First-principles data

| formula | symmetry | theory | spin magnetisation [T] |
|---|---|---|---|
| orthorhombic lithium hypomanganate | Pmn2$_1$ | r2SCAN + spin-orbit coupling | 0.28 |
| tetragonal CrAg$_8$ | I4/mmm | r2SCAN + spin-orbit coupling | 0.34 |